Calculated properties

* freestanding (001)-oriented rutile TiO2 (P42/mnm) film 3 cation layers thick, pristine surface, fixed symmetry: LDA on r2SCAN+rVV10 geometries (remark: not checked against measurements; these methods wrongly put other TiO2 phases below rutile; keeps its phase only while its symmetry is held) energy relative to the bulk rutile (P42/mnm) phase 2036.2 meV per cation